Compound & Case & Theory & Remark & Free holes per dopant \\
\hline
bulk CdTe (F-43m) in which 3.12% of the cadmium sites are occupied by sodium (impurity density 4.5×10²⁰ cm⁻³) & periodic array of neutral dopants, at the undoped r2SCAN+rVV10 lattice, no spin-orbit coupling & DFT-r2SCAN & not checked against measurements & 1 \\
2H-MoS$_2$:Zr (P63/mmc, 12.5% Mo-site substitution, [Zr] = 2.3×10²¹ cm⁻³) & bulk layered crystal, periodic array of neutral dopants, at the undoped r2SCAN+rVV10 lattice, no spin-orbit coupling & TASK on r2SCAN+rVV10 geometries & not checked against measurements; one dopant per cell can't show mixed charge states & 2 \\
InSb (F-43m) with Ge on 6.25% of the Sb sites (9.0×10²⁰ cm⁻³) & periodic array of neutral dopants, at the undoped r2SCAN+rVV10 lattice, no spin-orbit coupling & DFT-r2SCAN & not checked against measurements & 1 \\
InAlP2 (P-4m2) with Mg on 12.5% of the Al sites (1.4×10²¹ cm⁻³) & ordered alloy, periodic array of neutral dopants, at the undoped r2SCAN lattice, no spin-orbit coupling & LAK on r2SCAN geometries & not checked against measurements & 1 \\
BAs (F-43m) with C on 3.12% of the As sites (1.1×10²¹ cm⁻³) & periodic array of neutral dopants, at the undoped r2SCAN lattice, no spin-orbit coupling & TASK on r2SCAN geometries & not checked against measurements & 1 \\